DFT results

compound & symmetry & case & theory & result \\
\hline
trigonal cadmium manganese telluride (CdMn2Te3) & P3m1 & under uniaxial strain of -2% in the [0001] direction & MACE-MPA-0 (machine-learned potential) & energy relative to the unstrained cell 1.027 meV/atom; uniaxial stress, positive in tension -0.596 GPa \\
orthorhombic Nb2CN & Pmm2 & +2% biaxial strain parallel to (100) & SevenNet-l3i5 (machine-learned potential) & energy relative to the unstrained cell 15.31 meV/atom; mean in-plane stress, positive in tension 10.53 GPa \\